Q: What does SCAN give for RuIrNi3Al5 (P4mm) (remark: doubtful: it includes the strain energy of another functional's geometry)?
A: The enthalpy of formation is -0.90 eV atom⁻¹.

Q: What does LDA give for KScHfTiO6 (F-43m)?
A: The directionally averaged hole effective mass (harmonic mean) is 1.019 m0.

Task: estimate the SOGGA result for Zr4FeN2 (Cmcm) (magnetic ordering: ferromagnetic) (remark: doubtful).
Answer: maximum local spin moment 0.150 μB

Task: estimate the LDA result for RbCNS (Pbcm) (remark: doubtful).
Answer: directionally averaged hole effective mass (harmonic mean) 1.387 m0

Task: estimate the optB88-vdW result for Pt2Cu2Zn (R-3m).
Answer: electronic density of states near the Fermi level (within about 0.2 eV) 0.428 states/eV per atom

Task: estimate the PBEsol result for NdBi2O4Cl (P4/mmm).
Answer: total magnetic moment per atom 0.36 μ_B/atom

Task: estimate the MACE-MPA-0 (machine-learned potential) result for RhNiZnGa (F-43m) (+2.4% biaxial strain parallel to (110)).
Answer: strain energy 10.95 meV/atom and average of the two in-plane principal stresses (tension taken as positive) 5.234 GPa

Q: What does PBEsol give for NaAuSe (Cmme)?
A: The enthalpy of formation is -0.55 eV atom⁻¹.